DFT results

r2SCAN+rVV10 with HSE06 band edges predicts that the Nb_Ti defect in Ba2TiS4 (P21/m) (remark: further charges may be stable) has an unpaired-electron count n_unp at a net charge of -1 of 2.
r2SCAN with HSE06 band edges predicts that a vanadium substitutional on Mo in MoO3 (Pna21) has an unpaired-electron count n_unp at a net charge of +3 of 2.
r2SCAN with HSE06 band edges gives the Zr_i defect in Mg4ZrN4 (P-1) (remark: further charges may be stable) an unpaired-electron count n_unp at a net charge of +4 of 0.00, an unpaired-electron count n_unp at a net charge of +3 of 1 and an unpaired-electron count n_unp at a net charge of +2 of 0.00.
r2SCAN with HSE06 band edges gives the Mo_V defect in BiZn2VO6 (P-1) an unpaired-electron count n_unp at a net charge of -1 of 2.
r2SCAN with HSE06 band edges predicts that Sr on Si's site in diamond cubic Si (Fd-3m) has an unpaired-electron count n_unp at a net charge of -2 of 0.00.
r2SCAN with HSE06 band edges predicts that the As_i defect in Ga4AsP3 (P-43m) has an unpaired-electron count n_unp at a net charge of +1 of 0.00, an unpaired-electron count n_unp at a net charge of 0 of 1 and an unpaired-electron count n_unp at a net charge of -1 of 0.00.
r2SCAN with HSE06 band edges gives the N_O defect in R-Nb2O5 (C2/m) (on the 4i (0.15, 0, 0.51) site) an unpaired-electron count n_unp at a net charge of +1 of 0.00.
r2SCAN with HSE06 band edges predicts that V on La's site in BaLa2O4 (Fd-3m) (remark: further charges may be stable) has an unpaired-electron count n_unp at a net charge of -2 of 2.
r2SCAN with HSE06 band edges predicts that the Ca_i defect in Ca2SnO4 (Imma) (remark: further charges may be stable) has an unpaired-electron count n_unp at a net charge of +2 of 0.00 and an unpaired-electron count n_unp at a net charge of +1 of 1.
r2SCAN+rVV10 with HSE06 band edges gives the Ti_V defect in α-V2O5 (Pmmn) an unpaired-electron count n_unp at a net charge of +1 of 0.00.
r2SCAN with HSE06 band edges gives the Nb_Zr defect in Ca2ZrO4 (Pbam) an unpaired-electron count n_unp at a net charge of -1 of 2.
r2SCAN with HSE06 band edges gives the V_O defect in Rb2MoO2F4 (Ama2) (remark: further charges may be stable) an unpaired-electron count n_unp at a net charge of 0 of 2.